r²SCAN+rVV10 predicts that the reaction C4H11N* → C4H8 + H2N* + H* at a full inhibitor layer of butylamine (bound by BuNH2 → C4H11N*; 1.7 per nm²) on amorphous Si3N4 with surface densities of 4.3 NH2 and 4.3 NH per nm² (1.16 nm² cell) (remark: this method missed its lab check on layers' densities and losses; its edge-sharing tetrahedra may be unusually reactive; one patch of a glass that a learned potential made; other bonds change too; the initial surface has a lower form; the slab has a lower form) has an energy barrier of 1.23 eV, an energy change of reaction, with the products still adsorbed of -0.57 eV and a reaction energy including product desorption of -0.09 eV.

ωB97M-V//r²SCAN+rVV10 gives SiH4 on a fluorinated bixbyite Y2O3(111) slab with 9.3 surface F per nm² (coverage 0.52 per nm², intact) (remark: not checked against measurements; one of several forms of this termination) an adsorption energy, negative when adsorption is favourable of -0.39 eV.

HSE06 predicts that a Si dangling bond (backed by three Si, a centre of the Pb family) near the interface of SiO2-covered Si(110) capped with HfO2 (0.9 Å into the Si from interface 1, the upper (110) face of Si against SiO2) (remark: one site in one model; this method failed its lab check; includes rebonding) has a defect level for the vertical transition from charge +1 to 0, measured from the silicon valence band edge of 1.45 eV, an energy gained by relaxing the defect in charge state 0 from the geometry of charge state +1 of 1.13 eV, a defect level for the vertical transition from charge 0 to +1, measured from the silicon valence band edge of 0.08 eV, an energy gained by relaxing the defect in charge state +1 from the geometry of charge state 0 of 0.24 eV and a mass-weighted atomic displacement on charge capture or emission, ΔQ (+1/0) of 8.7 amu^½ Å.

r²SCAN gives a Ga atom (bonded to 5 O; 3.82 Å from the defect) at interstitial H (charge +1; as a hydroxyl; nearest metals Ga at 2.3 Å, Zn at 2.4 Å, Zn at 2.5 Å, Ga at 2.6 Å and Zn at 3.2 Å) in InGaZnO4 (amorphous, quench rate = 3 K/ps) (remark: not checked against measurements; a learned potential made the glass; without the cell's charged background, about 0.2 eV higher per unit of positive charge; with the core hole its sign may differ) an initial-state Ga 1s core-level shift (CLS) from the mean Ga binding energy in the defect-free film of -0.04 eV and a Ga 1s binding energy shift without final-state effects, relative to the same atom in the absence of the defect of -0.05 eV.

HSE06 gives Li migration by the interstitial mechanism in alpha-quartz SiO2 (space group P3221) (path: the lowest for long-range travel along one line, charge +1) (remark: not checked against measurements) a ΔP_min, lowest principal value of the transition-state elastic dipole tensor less the orientational average of the ground-state one (P > 0 for expansion) of -1.1 eV, an intermediate principal value of the saddle-point elastic dipole tensor relative to the orientation-averaged ground state (positive = expansive) of -0.9 eV and a maximum eigenvalue of the elastic dipole difference P_saddle − ⟨Pgs⟩, with ⟨ ⟩ the average over orientations (positive = expansive) of 1.2 eV.

harmonic transition-state theory on rev-vdW-DF2 predicts that CHOH* → CH* + OH* on Pt(111) (remark: this method missed its lab check on barriers) has a log10(kf/s⁻¹) at 200 °C of 1.9, a log10(kf/s⁻¹) at 300 °C of 3.9, a log10(kf/s⁻¹) at 400 °C of 5.3 and a base-10 logarithm of the per-site reverse rate constant in s⁻¹ at 300 °C and unit coverages of 5.7.

ωB97M(2)//PBE0-D3(BJ) gives the gas-phase reaction Ti(vinyl)Cl3 → TiHCl3 + C2H2 (remark: not checked against measurements) a reaction enthalpy at 298 K of 189.2 kJ mol⁻¹.

HSE06 on r²SCAN+rVV10 geometries gives a 5-layer stack of InSe in AbbA BccB AbbA BccB AbbA stacking (sites lettered from the bottom, anions in capitals) (remark: not checked against measurements) a computed band gap Eg of 1.43 eV.

rev-vdW-DF2//r²SCAN+rVV10 gives the etch step (*Ge)SiF3 + F(g) → *Ge• + SiF4(g) (F• breaking the last Si-Ge back bond, from the Si side; once the site has reacted with 2 F2; Ge in place of three of the site's Si neighbours) on Si(100)-(2×1), with one F on each dimer atom (1.18 nm² cell) (remark: not checked against measurements) an energy of the separated products relative to the separated reactants of -4.60 eV, a reaction energy with products still adsorbed, relative to the separated reactants of -4.97 eV and a product desorption energy of 0.37 eV.

ωB97M-V//ωB97X-D3(BJ) predicts that gaseous GaHMe2 (name: hydridodimethylgallium) (remark: not checked against measurements; the ion is at best metastable) has an adiabatic electron affinity of -0.10 eV and a VDE of the anion of 0.61 eV.

r²SCAN+rVV10//rev-vdW-DF2 predicts that SiClI3 surface species on a TaSi2(10-12) slab with silicon termination (remark: the same calculation in rev-vdW-DF2 missed its lab check) has a surface binding energy of the adsorbate, Eb (negative if bound) of -0.70 eV and an E_form using HCl, SiH4, HI and H2 gases as references of -3.55 eV.

HSE06 gives V_C–H_i in diamond (carbon) (in its lowest form at each charge) a relaxation volume in charge state 0 of 2.4 Å3, a lowest (most negative or least positive) strain derivative of the formation energy among defect orientations, (001) biaxial tension, q = 0 of -169 meV/%, a (dE_f/dε_∥)_max over orientations, (001) biaxial strain, tension positive, q = 0 of -104 meV/%, a strain derivative of the defect formation energy for uniaxial stress along [110] (tensile strain positive), charge state 0, minimum over defect orientations of -95 meV/% and a highest slope of formation energy vs. tensile strain among defect orientations, uniaxial stress along [110], charge 0 of -22 meV/%.

r²SCAN+rVV10 on rescaled r²SCAN geometries predicts that one H atom captured by the Nb monovacancy in diniobium nitride (Nb2N) (space group P-31m) (H next to 3 Nb and 1 N, including the vacancy's formation, H taken from H2 gas, removed Nb referred to the pure element) (remark: not checked against measurements) has a dissolution energy neglecting zero-point vibrations of 2.57 eV and an E_sol incl. r2SCAN ZPE of 2.62 eV.

ωB97X-D3(BJ) gives the transition state of the gas-phase oxidative addition Ir(acac)(cod) + HCl → IrH(acac)(cod)Cl (singlet path; acac: acetylacetonate, cod: 1,5-cyclooctadiene) a length of the breaking Cl–H bond of 1.65 angstrom, a Cl-H Mayer bond order (breaking bond) of 0.38, a d(Ir–Cl) of the forming bond of 2.63 angstrom, a BO_Mayer(Ir–Cl) of the forming bond of 0.48, a d(Ir–H) of the forming bond of 1.63 angstrom and a BO_Mayer(Ir–H) of the forming bond of 0.54.

transition-state theory with Eckart tunneling on ωB97M-V//ωB97X-D3(BJ) predicts that the protonolysis reaction Al(CH3)3 + HN(CH3)2 → Al(N(CH3)2)(CH3)2 + CH4 in the gas phase (remark: this method missed its lab check on rates) has a log10 of the per-collision reaction probability at 100 °C in the high-pressure limit of -6.9, a log10 of the per-collision reaction probability at 200 °C in the high-pressure limit of -6.6, a log10 of the per-collision reaction probability at 300 °C in the high-pressure limit of -6.4 and a log10 of the per-collision reaction probability at 400 °C in the high-pressure limit of -6.2.

HSE06 on r²SCAN geometries predicts that a Zn atom (neighbours O at 1.97, 2.00 and 2.07 Å; H at 1.65 Å; nearest metal Zn at 2.67 Å; 1.65 Å from the defect) at interstitial H (charge -1; as H on metal; nearest metals Zn at 1.6 Å, In at 1.9 Å, Zn at 2.4 Å, Zn at 2.7 Å and In at 2.8 Å) in amorphous In-Zn oxide (In:Zn = 1:1) (remark: such values missed their lab check; a learned potential made the glass; usually not the lowest form at this charge) has a ⁶⁷Zn C_Q of 35.3 MHz and an EFG tensor asymmetry of 0.38.

r²SCAN ΔSCF gives Ge_Zr–F_i in monoclinic zirconia (space group P21/c) (charge -3, atom: Ge with 3 O at 1.94 to 2.03 Å, part of the defect) (remark: such values missed their lab check) a ΔEB(Ge 2p) relative to Ge_Zr (q = 0) of -2.29 eV, an initial-state term of ΔEB(Ge 2p) (reference: Ge on the Zr site, defect charge 0) of -2.33 eV and a Ge 2p XPS shift due to final-state effects (referenced to germanium substituting for zirconium in the 0 charge state) of 0.04 eV.

ωB97M-V//ωB97X-D3(BJ) predicts that the gas-phase dissociative ionization e⁻ + AlMe2(OAc) → AlMe(OAc)⁺ + CH3 + 2 e⁻ (remark: not checked against measurements) has a thermodynamic threshold energy at 0 K of 9.63 eV.

scalar-relativistic r²SCAN predicts that the isolated neutral O–Sr diatomic system (lowest electronic state found, spin-unrestricted) has a net unpaired electron count at an internuclear distance of 1.6 Å of 0.00.

scalar-relativistic r²SCAN gives the isolated neutral Sc–Te diatomic system (lowest electronic state found, classical scattering by the repulsive part of the potential, Te striking Sc at rest, by laboratory energy) (remark: not checked against measurements) a nuclear contribution to the stopping cross section at 384 eV of 715 eV Å², a nuclear contribution to the stopping cross section at 1152 eV of 1280 eV Å², a nuclear contribution to the stopping cross section at 3838 eV of 2160 eV Å² and a nuclear contribution to the stopping cross section at 11515 eV of 3270 eV Å².

r²SCAN+rVV10 gives an O vacancy near the interface of Al2O3 on 4H-SiC(0001) (0.8 Å into the amorphous Al2O3 from interface 1, the Si face, (0001), of 4H-SiC against Al2O3, total charge 0, reaction: the O vacancy + H2 → 2 H on its cations) (remark: one path at one site in one model; not checked against measurements) an energy barrier from the initial state to the transition state of 1.02 eV, a barrier height for the reverse reaction of 1.38 eV and a reaction energy of -0.36 eV.

r²SCAN ΔSCF on r²SCAN+rVV10 geometries predicts that a surface Mo atom (bonded to 10 Mo, and to Cl of the adsorbate; level with the adsorbate-free surface's top heavy atom; one of 6 alike) beside reacted InCl3 (split into In (on Mo) and 3 × Cl (on Mo)) on uncovered (110) face of molybdenum (coverage 0.89 per nm²) (remark: its lab check passed, but had no case like this; other products may be lower) has a binding energy of the Mo 3d5/2 photoemission line (zero at the Fermi level, calibrated using one measured line) of 227.72 eV, a XPS chemical shift of Mo 3d5/2 from the substrate component of -0.17 eV, a ΔBE_initial(Mo 3d5/2) vs. substrate peak of -0.01 eV and a relaxation contribution to the Mo 3d5/2 chemical shift with respect to the substrate peak of -0.16 eV.

B2GP-PLYP-D3(BJ)//ωB97X-D3(BJ) gives the gas-phase dissociation CH2NH2 → CH2=NH + H (parent molecule: aminomethyl radical) (remark: not checked against measurements) a bond dissociation energy (BDE) at 0 K of 1.59 eV.

PBE0-D3(BJ) gives the gas-phase reaction TeH(iBu) → Te + isobutane (remark: not checked against measurements; spin-orbit coupling is treated only roughly) a reaction enthalpy at 298 K of 77.1 kJ mol⁻¹ and a reaction entropy at a temperature of 298 K and a pressure of 1 bar of 108 J/(mol K).